At the HSE06 on r²SCAN geometries level, a Ga atom (neighbours O at 1.85, 1.86, 1.89, 1.95 and 2.31 Å; nearest metal Ga at 2.96 Å; 2.68 Å from the defect) at interstitial H (charge 0; as unbonded H; nearest metals Ga at 2.4 Å, Ga at 2.4 Å, Ga at 2.5 Å, Ga at 2.7 Å and Ga at 3.0 Å) in non-crystalline Ga2O3 (remark: a learned potential made the glass; this method's Ga and In couplings were 30 to 70% too small in two measured radicals; the isotropic part lacks core polarization; this form is never the stable one in HSE06) shows an isotropic ⁶⁹Ga hyperfine coupling of -24.3 MHz, a principal ⁶⁹Ga hyperfine value (smallest in size) of -23.8 MHz, a principal ⁶⁹Ga hyperfine value (middle in size) of -24.3 MHz and a principal ⁶⁹Ga hyperfine value (largest in size) of -24.9 MHz.